Simulation summary

HSE06 hybrid DFT gives AlSc2Ag3O6 (C2/m) (remark: doubtful: it includes the strain energy of another functional's geometry) an energy of mixing from AgAlO2 and AgScO2 in the R-3m structure of 27.21 meV/atom.
r2SCAN+rVV10 gives Li4H16As3PC4O12 (P1) a formation energy of -1.10 eV/atom.